Within r²SCAN+rVV10, Ag2AlSe4Zn (space group #82) is found to have a states at the Fermi level per eV per atom of its element (Ag 4d) of 0.63, a states at the Fermi level per eV per atom of its element (Zn 3d) of 0.055, a states at the Fermi level per eV per atom of its element (Al 3p) of 0.051 and a states at the Fermi level per eV per atom of its element (Se 4p) of 1.13.
Au2Pd5 (space group #15) was studied in r2SCAN, where its states at the Fermi level per eV per atom of its element (Pd 4d) equals 1.32 and its states at the Fermi level per eV per atom of its element (Au 5d) equals 0.29.
CuGaNb (space group #38) was studied in r2SCAN, where its states at the Fermi level per eV per atom of its element (Nb 4d) equals 0.67, its states at the Fermi level per eV per atom of its element (Cu 3d) equals 0.13, its states at the Fermi level per eV per atom of its element (Ga 4s) equals 0.016 and its states at the Fermi level per eV per atom of its element (Ga 4p) equals 0.14.
Within r2SCAN, CePd2Sn4 (space group Cmcm) is found to have a states at the Fermi level per eV per atom of its element (Ce 5d) of 0.69, a states at the Fermi level per eV per atom of its element (Ce 4f) of 0.38, a states at the Fermi level per eV per atom of its element (Pd 4d) of 0.19, a states at the Fermi level per eV per atom of its element (Sn 5s) of 0.052 and a states at the Fermi level per eV per atom of its element (Sn 5p) of 0.29.
Within r2SCAN, Al3BaRh2 (space group #63) is found to have a states at the Fermi level per eV per atom of its element (Ba 5d) of 0.54, a states at the Fermi level per eV per atom of its element (Rh 4d) of 0.38 and a states at the Fermi level per eV per atom of its element (Al 3p) of 0.34.
Ir3Mg2Ta2 (space group #166) was studied in r2SCAN, where its states at the Fermi level per eV per atom of its element (Ta 5d) equals 0.35 and its states at the Fermi level per eV per atom of its element (Ir 5d) equals 0.19.
Within r2SCAN, MoTiZn4 (space group #216) is found to have a states at the Fermi level per eV per atom of its element (Ti 3d) of 0.48, a states at the Fermi level per eV per atom of its element (Mo 4d) of 1.26 and a states at the Fermi level per eV per atom of its element (Zn 3d) of 0.014.
Within r²SCAN+rVV10, Bi3CuPr5 (space group #193) is found to have a states at the Fermi level per eV per atom of its element (Pr 5d) of 1.22, a states at the Fermi level per eV per atom of its element (Cu 3d) of 0.077, a states at the Fermi level per eV per atom of its element (Bi 6s) of 0.010 and a states at the Fermi level per eV per atom of its element (Bi 6p) of 0.089.
Within r2SCAN, Cu2ScZn2 (space group #139) is found to have a states at the Fermi level per eV per atom of its element (Sc 3d) of 1.00, a states at the Fermi level per eV per atom of its element (Cu 3d) of 0.089 and a states at the Fermi level per eV per atom of its element (Zn 3d) of 0.008.
Within r²SCAN+rVV10, Ho5NiSb2 (space group #62) is found to have a states at the Fermi level per eV per atom of its element (Ho 5d) of 0.59, a states at the Fermi level per eV per atom of its element (Ni 3d) of 0.24, a states at the Fermi level per eV per atom of its element (Sb 5s) of 0.008 and a states at the Fermi level per eV per atom of its element (Sb 5p) of 0.078.
Within r2SCAN, Ag5Au (space group P-62m) is found to have a states at the Fermi level per eV per atom of its element (Ag 4d) of 0.040 and a states at the Fermi level per eV per atom of its element (Au 5d) of 0.067.
Within r²SCAN+rVV10, Li3PaPu2Te6 (space group #12) is found to have a states at the Fermi level per eV per atom of its element (Pa 6d) of 0.38, a states at the Fermi level per eV per atom of its element (Pa 5f) of 0.82, a states at the Fermi level per eV per atom of its element (Pu 6d) of 0.20, a states at the Fermi level per eV per atom of its element (Pu 5f) of 3.89, a states at the Fermi level per eV per atom of its element (Te 5s) of 0.004 and a states at the Fermi level per eV per atom of its element (Te 5p) of 0.034.